Computed values

formula, symmetry, case, functional, remark, result
rutile-phase TiO2 containing 2 Al in place of Ti and 1 vacant O site per 8 formula units, -, "lowest-energy configuration found, (001) film under +1% biaxial strain, space group Cm, ideal rutile axes with a ≤ b", PBEsol on r2SCAN+rVV10 geometries, this method missed its lab check, optical permittivity along a 5.48; optical permittivity along b 5.48; optical permittivity along c 6.48
"monoclinic ZrO2(-111), hydroxylated (4.5 bridging OH per nm²)", -, "reaction O-H* + Ru(EtCp)2 → O-Ru(EtCp)* + EtCpH (Ru(EtCp)2 = bis(ethylcyclopentadienyl)ruthenium) at a full inhibitor layer of butanal (bound by butanal + H* → C4H9O*; 3.0 per nm²), less one molecule per cell,, 1.33 nm² surface unit cell, gas-phase pressure of 10 Pa", transition-state theory on rev-vdW-DF2//r2SCAN+rVV10, not checked against measurements; an unconfirmed saddle; with estimated vibrations, Arrhenius activation energy of the reaction from the adsorbed state (250 °C) 2.29 eV; log10 of the rate constant of the reaction from the adsorbed state in s⁻¹ (250 °C) -9.5; log10 of the reaction probability per collision (250 °C) -19.9
H interstitial in amorphous InGaZnO4, -, "E_F at the CBM, referenced to ½H2", HSE06 (relaxed in HSE06), a learned potential made the glass; not checked against measurements, "standard deviation over samples of the formation energy at the most stable site (charge +1) 0.14 eV; standard deviation over samples of the formation energy at the most stable site (charge -1, counting only the hydride at -1) 0.14 eV"
the aqueous equilibrium [Ce(OH)(H2O)7]³⁺ ⇌ [CeO(H2O)6]²⁺ + H2O + H⁺, -, -, r2SCAN-D4/SMD//B3LYP-D4 with 12 explicit outer waters, the same calculation in ωB97M-V/SMD missed its lab check; the method's mean absolute error on like measurements is 2.6 log units, pKa at 25 °C 1.8
acetic acid adsorbed on bare monoclinic HfO2(001), -, "coverage 0.95 per nm², reacted: split into C2H3O (on Hf and O) and OH (on Hf), 1 C-O bond opened", rev-vdW-DF2//r2SCAN+rVV10, "the surface is metastable, as it has a lower form; other products may be lower", reactive adsorption energy from the gas (negative if exothermic) -3.16 eV
one Ni atom on free-standing monolayer 1H-WS2 with one W vacancy, -, -, HSE06+rVV10 on r2SCAN+rVV10 geometries, the same calculation in r2SCAN+rVV10 missed its lab check, "binding energy (at its deepest site, against the free atom, positive if bound) 6.65 eV; energy relative to the free atom (at the transition state for passing through) -6.59 eV; energy relative to an adatom on the pristine sheet (at its deepest site) -4.57 eV; energy relative to an adatom on the pristine sheet (at the transition state for passing through) -4.51 eV"
niobium, Im-3m, fully relaxed (001)[100] shear deformation, r2SCAN, the structure may change to another form before the highest stress, distance between the Nb-Nb neighbours that the load stretches most (at 17.5% shear strain) 3.043 Å; distance between the Nb-Nb neighbours that the load stretches most (at 21% shear strain) 3.083 Å; distance between the Nb-Nb neighbours that the load stretches most (at 24.5% shear strain) 3.123 Å; distance between the Nb-Nb neighbours that the load stretches most (at 28% shear strain) 3.164 Å; distance between the Nb-Nb neighbours that the load stretches most (at 29.8% shear strain) 3.185 Å
low-density amorphous SiO2 network, -, "one H2O molecule, lowest-energy solute site in one amorphous cell, centred 2.45 Å from the nearest atom of the solute-free host, minimum solute–host separation r(H–O) = 2.06 Å", r2SCAN on r2SCAN+rVV10 geometries, not checked against measurements; the glass is a bond-switching model, "solution energy (from the free gas, negative if bound) -0.39 eV"
reaction ReO(OH)⁺(g) → ReO⁺(g) + OH(g), -, -, ωB97M-V//ωB97X-D3(BJ), not checked against measurements; a ground state's spin is unsure, dissociation energy at 0 K 5.10 eV
"hydrogenated amorphous silicon nitride (a-SiN:H, 20 at.% H, Si44N62H26 supercell)", -, "reaction Si-N + CH3OH → Si-OCH3 + H-N of one molecule with one Si-N bond, one representative scissile bond (1.76 Å), attacked Si centre bound to 4 N, leaving-group N bound to 1 H and 2 Si at 103° and 121° to the scissile bond", r2SCAN+rVV10, the glass is a bond-switching model; other bonds change too, zero-point correction to the energy of the molecule beside the bond before it reacts (relative to the free gas and the empty glass) 0.10 eV
the reaction Si3H8* → SiH3SiH2* + SiH3* on Si-terminated tetragonal MoSi2(112) precovered with 16.9 Si per nm², -, 1.24 nm² cell, harmonic transition-state theory on r2SCAN+rVV10//rev-vdW-DF2, the same calculation in rev-vdW-DF2 missed its lab check on clean surfaces' barriers; the surface itself rearranges; the layer rearranges into a lower form than its reference; the layer has a lower arrangement that the search missed; counts from the reactant's rearranged layer, "log10 of the forward rate constant in s⁻¹ (200 °C) 5.0; log10 of the forward rate constant in s⁻¹ (300 °C) 6.3; log10 of the forward rate constant in s⁻¹ (400 °C) 7.2; log10 of the backward rate constant in s⁻¹ (300 °C, per site at unit coverages) -7.8"
product complex of the gas-phase ligand exchange Rh(CH2CHCH2)(CO)2 + SiH3N(CH3)2 → Rh(N(CH3)2)(CO)2 + SiH3CH2CHCH2, -, spin-zero state, ωB97X-D3(BJ), -, entropy at 298 K and 1 bar relative to the separated reactants -200.5 J/(mol K); total Hirshfeld charge on the first reactant's atoms 0.26 e
BaAg2, P6/mmm, r2SCAN-relaxed structure, HSE06, -, mean Fermi velocity 8.54 ×10⁵ m/s
zinc blende ZnO with uncompensated vacancies on 6.25% of the O sites, -, fully relaxed Zn48O45 supercell, HSE06 on r2SCAN+rVV10 geometries, not checked against measurements, energy relative to the wurtzite phase 20.9 meV per formula unit
aqueous cleavage of the Si-H bond of Si(OSiH3)3-H (a cluster model of silicon's native oxide) by water (helped by ethylenediamine), -, "associative attack at 1 molar etchant, with 3 more water molecules included explicitly", r2SCAN-D4/SMD//B3LYP-D4, this method missed its lab check, "Gibbs energy barrier at 25 °C (largest rise from the reactants or any minimum reached first) 45.4 kJ/mol; log10 of the Eyring rate per bond in s⁻¹ (25 °C, 1 mol/L of etchant) 4.8"
gaseous TiCl4, -, name: titanium tetrachloride, ωB97X-D3(BJ), -, zero-point energy 0.162 eV; lowest harmonic wavenumber 115 cm-1; highest harmonic wavenumber 523 cm-1
cyclo-CH2CH2CH2CH2CH2_ads at the Ru(0001) surface, -, -, r2SCAN+rVV10//rev-vdW-DF2, the same calculation in rev-vdW-DF2 missed its lab check on binding energies, harmonic free energy of adsorption at 10 Pa (200 °C) 0.35 eV; harmonic free energy of adsorption at 10 Pa (300 °C) 0.60 eV; harmonic free energy of adsorption at 10 Pa (400 °C) 0.84 eV
"Si3N4(10-10) (β phase, clean surface + 4.5 adsorbed HF per nm²)", -, lateral cell area of 1.32 nm², r2SCAN+rVV10, "a rebuilt layer, which a real surface needn't reach", mean Bader charge before the modification (surface N bonded to 1 H of the added atoms) -2.28 e; mean Bader charge after the modification (surface N bonded to 1 H of the added atoms) -2.00 e; mean length of the intact back bonds to Si before the modification (surface N bonded to 1 H of the added atoms) 1.614 Å; mean length of the intact back bonds to Si after the modification (surface N bonded to 1 H of the added atoms) 1.706 Å
"Ga(OH)2(H2O)–PH2 + H3O⁺(aq) (Ga–P acid hydrolysis, GaP cluster model)", -, "3 additional explicit water molecules, 1 M etchant, hydrolysis", ωB97M-V/C-PCM//B3LYP-D4, "this method missed its lab check; the change with temperature is unreliable; the metal has fewer neighbors than in many solids, so may react far more easily than its film; the metal may hold too few waters; ωB97M-V's barriers on metals are below measured ones", "log10 of the Eyring rate per bond in s⁻¹ (80 °C, 1 mol/L of etchant) 3.1; log10 of the Eyring rate per bond in s⁻¹ (160 °C, 1 mol/L of etchant) 4.1"
bare TiN(100) surface, -, "reaction Ru(chd)(CO)3 → Ru(chd)(CO)2* + CO* (Ru(chd)(CO)3 = tricarbonyl(1,3-cyclohexadiene)ruthenium), lateral cell area: 1.16 nm²", r2SCAN+rVV10, -, Ru-C distance at the transition state (a bond that the reaction breaks) 2.26 Å; lower bound on the transition state's imaginary frequency 151 cm-1
wurtzite-type Zn0.67Mg0.33O containing Ti at 2.08% of cation sites and charge-balancing cation vacancies at 2.08% of cation sites, -, "stress-free, one Zn30Mg16TiO48 SQS, homogeneous ferroelectric reversal along the path through the layered-hexagonal nonpolar reference", HSE06 on r2SCAN+rVV10 geometries, -, calculated band gap (at the transition state) 3.20 eV
scandium trialuminide, Pm-3m, "free-standing 0.72 nm thick (110) film, 5 atomic layers thick, Al-terminated top and bottom, top side covered with 4.2 ordered F adatoms per nm²", r2SCAN, this method missed its lab check on elements' work functions, work function (mean of the top and bottom faces) 4.06 eV
oxygen vacancy in amorphous indium–gallium–zinc oxide (In:Ga:Zn atomic ratio 3:1:2), -, realization no. 2 of the 168-atom cell, HSE06 + transition-state theory with r2SCAN prefactors, a learned potential made the glass; not checked against measurements, "log10 of the defect's diffusivity in cm²/s (at 100 °C, Fermi level at the conduction band minimum, with trapping at charge 0) -21.5; log10 of the defect's diffusivity in cm²/s (at 200 °C, Fermi level at the conduction band minimum, with trapping at charge 0) -17.3; log10 of the defect's diffusivity in cm²/s (at 300 °C, Fermi level at the conduction band minimum, with trapping at charge 0) -14.7; log10 of the defect's diffusivity in cm²/s (at 400 °C, Fermi level at the conduction band minimum, with trapping at charge 0) -12.8"
bare (111) face of copper, -, "reaction HfCpCl3 → Hf(C5H5)Cl2* + Cl* (HfCpCl3 = trichloro(cyclopentadienyl)hafnium) at a full inhibitor layer of butanethiol (bound by BuSH → C4H9S* + ½ H2; 6.1 per nm²), less one molecule per cell,, lateral cell area: 1.48 nm²", r2SCAN+rVV10, -, Bader charge of the reacting Cu atom at the transition state 0.16 e; Bader charge of the reacting Hf atom at the transition state 1.89 e; Bader charge of the reacting Cl atom at the transition state -0.64 e